{"formula": "bare (0001) face of ruthenium", "case": "H2O adsorbed on a full inhibitor layer of ethanol (bound by EtOH → C2H5O* + ½ H2; 5.7 per nm²), 1.57 nm² of surface per supercell", "xc": "r2SCAN+rVV10", "remark": "includes a rearrangement of the surface", "nearest-neighbour distance from the molecule's O to surface Ru [Å]": 2.14, "nearest-neighbour distance from the molecule's H to surface O [Å]": 1.30, "maximum O-H bond elongation upon adsorption [%]": 16, "net charge of the adsorbed molecule by Bader charge analysis [e]": 0.04}